DFT results

[rev-vdW-DF2] CH3CH2I adsorbed on Ir(111) precovered with 7.8 Cl per nm², 1.03 nm² cell (remark: the search may have missed a lower arrangement of the layer): shortest bond from adsorbate I to surface Ir = 2.69 Å, longest C-H bond length within the adsorbate = 1.10 Å, C-C bond length within the adsorbate = 1.51 Å, C-I bond length within the adsorbate = 2.20 Å